DFT results

[LAK on r²SCAN geometries] amorphous In-Ga-O with In:Ga = 1:1, In atom (bonded to 5 O; 3.31 Å from the defect) at interstitial H (charge -1; as H on metal; nearest metals Ga at 1.5 Å, Ga at 1.7 Å, Ga at 2.9 Å, In at 3.0 Å and In at 3.3 Å) (remark: such values missed their lab check, which had only other elements; a learned potential made the glass; usually not the lowest form at this charge; the sign means little, as η is near 1): ¹¹⁵In quadrupolar coupling constant C_Q = -141 MHz
[LAK on r²SCAN geometries] a-InGaZnO (In:Ga:Zn = 1:3:6), Ga atom (bonded to 4 O; 3.15 Å from the defect) at an O vacancy with one H 3.7 Å away (charge -1; as H on metal; the missing O was bonded to 1 Ga and 3 Zn; the metals nearest to the vacant site are Ga at 1.3 Å, Ga at 1.7 Å, Zn at 2.3 Å, Zn at 3.3 Å and Zn at 3.4 Å) (remark: such values missed their lab check; a learned potential made the glass; metals trap two of the electrons, and in HSE06 such forms are almost never as stable as charge +1): NQCC C_Q for Ga-71 = 15.6 MHz
[r²SCAN + T-matrix] sphalerite zinc(II) selenide, H interstitial (H_i), charge +1 (remark: not checked against measurements; the defect's scattering is probably a little low; a charged defect's resonance can depend on the cell's size; rough, as an atom is too loosely held to be harmonic): frequency of the lowest phonon-scattering resonance, sharp or broad, determined from scattering phase shifts = 2.9 THz
[r²SCAN+rVV10] As2Se3 (amorphous), reaction Se-Se + HCl → Se-Cl + H-Se of one molecule with one Se-Se bond, at one 2.33 Å bond picked as typical, with the attacked Se bonded to 1 Se and 1 As, and the leaving Se to 1 Se and 1 As at an angle of 108° to the bond, with the molecule beside it, before it reacts (remark: a learned potential made the glass): Se–Se distance between the attacked center and the leaving atom = 2.33 Å, distance from the molecule-derived Cl to the attacked Se site = 4.88 Å, separation between the incoming molecule's Cl and the transferred H = 1.32 Å, Se···H distance (leaving atom to transferred atom) = 6.13 Å
[hybrid DFT (HSE06)] 4H-silicon carbide (space group P6_3mc, hexagonal), Mg-for-Si substitution next to Si on the C site (Mg_Si–Si_C), on the hexagonal site of Si and the quasi-cubic site of C, net spin 2 μB at charge +2 and 1 μB at charge +1, in a metastable form at charge +2 (remark: it has rearranged away from the named sites; one charge is never the lowest (negative U); from an extrapolated curve; such barriers missed their lab check, and real ones can be far lower): classical activation energy for electron capture at charge +2, from the CC diagram = 1.48 eV
[r²SCAN+rVV10] short-circuited metal/ferroelectric/metal stack of wurtzite Al0.67Sc0.33N (0001) on Pt(111), topped by Pd(111), 8 cation planes thick, ordered alloy with zigzag chains of the rarer cation, fcc Pt and fcc Pd strained to fit the film, abrupt single-domain model, polarized toward the top interface (remark: not checked against measurements): out-of-plane polarization Pz of the film's central structure, evaluated at zero field with the nonpolar layered hexagonal phase as the reference = 105.8 μC/cm2, D (mid-film) = 105.7 μC/cm2, through-thickness strain in the middle of the film relative to bulk strained to the same in-plane lattice = -0.2 %, mean out-of-plane polar cation–anion displacement δz in the bulk crystal = 0.50 Å
[RPBE] C dangling-bond centre (C adatom over second-layer C, three Si neighbours) near the SiO2 interface of polar-face 4H-SiC, 0.5 Å into the amorphous SiO2 from interface 1, the Si face, (0001), of 4H-SiC against SiO2, total charge 0, reaction: C• + HF → C-F + H (remark: one path at one site in one model; an end point may not be fully relaxed; not checked against measurements): total-energy change from separated reactants to separated products = 1.44 eV
[rev-vdW-DF2] clean Ir(111) surface, band of the O-H stretch of weakly hydrogen-bonded OH bonded to two Ir (one mode per cell) at the reacting site after the step H2O → OH* + H* (H2O dissociates at a bond to H), 1.0 nm² cell (remark: not checked against measurements; the product may have lower forms): infrared intensity I⊥ (per cell, field perpendicular to the surface plane) = 4.9 km/mol
[HISS] α-quartz germania (space group P3_121, trigonal), B-for-Ge substitution (B_Ge), net spin 2 μB at charge +1 and 1 μB at charge 0, in a metastable form at charge +1 (remark: the same atoms are lower as another defect; such values missed their lab check): vertical photoluminescence energy for electron capture at charge +1 = 4.29 eV, vertical photoionisation energy for hole release from charge state +1 = 2.62 eV
[transition-state theory on HSE06-D3(BJ)//r²SCAN+rVV10] otherwise passivated Si(001)-(2×1):H surface, reaction CH3* + H* → CH4(g) (recombinative desorption) at facing atoms of two dimer rows (Si-CH3 and Si-H), 2.36 nm² cell (remark: r2SCAN+rVV10 missed its lab check on barriers): base-10 logarithm of the rate constant in s⁻¹ for crossing the activation barrier at 400 °C = -9.4, base-10 logarithm of the rate constant in s⁻¹ for crossing the activation barrier at 600 °C = -4.3, base-10 logarithm of the rate constant in s⁻¹ for crossing the activation barrier at 800 °C = -1.1, base-10 logarithm of the rate constant in s⁻¹ for crossing the activation barrier at 1000 °C = 1.1
[DFT-PBEsol] wurtzite AlN with Zn on 16.7% of the cation sites and Hf on 16.7% of the cation sites, (0001) film at -2% biaxial strain, one quasi-random Al32Zn8Hf8N48 cell, lowest unconstrained path found for polarization reversal in 48 formula units (remark: not checked against measurements): energy barrier for polarization reversal = 71.2 meV per formula unit
[PBEsol on r²SCAN geometries] rhenium interstitial in amorphous Ta39Al14N47, relaxed from the largest voids, mean over sites (remark: not checked against measurements; a learned potential made the glass): solution energy with bulk rhenium as the reference state = 2.08 eV
[optB88-vdW//rev-vdW-DF2] reaction 2 Cu(s) + N2O(g) → Cu2O(s) + N2(g) (remark: not checked against measurements): electronic contribution to the reaction energy = -1.97 eV, thermodynamic driving force as ΔG of reaction at 200 °C, each gas at 1 bar = -2.03 eV, thermodynamic driving force as ΔG of reaction at 300 °C, each gas at 1 bar = -2.03 eV, thermodynamic driving force as ΔG of reaction at 400 °C, each gas at 1 bar = -2.04 eV
[ωB97M-V/SMD//B3LYP-D4] the third transition state in the aqueous cleavage of the Si-O bond of Si(OH)2F-OH by H3PO4 with H3O⁺, 3 further explicit waters, etchant at 1 mol/L, its parts already together, associative path; at this point: Si-O breaks: Wiberg bond index of the Si–O bond to the leaving group = 0.20, IAO-derived charge of the silicon center = 1.98 e, partial charge on the leaving oxygen from intrinsic atomic orbital analysis = -0.73 e
[DFT (r2SCAN)] amorphous In-Ga-Zn oxide (In:Ga:Zn = 3:1:2), O atom (bonded to 1 In, 2 Ga and 1 Zn; 2.39 Å from the defect) at an O vacancy with one H 2.8 Å away (charge -1; as H on metal; the missing O was bonded to 2 In, 1 Ga and 1 Zn; the metals nearest to the vacant site are In at 1.5 Å, In at 2.1 Å, Zn at 2.2 Å, Ga at 2.2 Å and Ga at 3.4 Å) (remark: such values missed their lab check; a learned potential made the glass; metals trap two of the electrons, and in HSE06 such forms are almost never as stable as charge +1; the sign means little, as η is near 1): ¹⁷O quadrupolar coupling constant C_Q = 2.52 MHz, EFG asymmetry parameter η = 0.94
[PBEsol on r²SCAN geometries] substitutional Li on the W site in amorphous Ni55W45, mean over sites (remark: not checked against measurements; a learned potential made the glass; only 1 site gave a value; sites were chosen for an easy hop of the host's atom): binding energy to a neighboring W vacancy (positive = attractive) = 0.01 eV, vacancy-mediated migration barrier into an adjacent W vacancy = 0.19 eV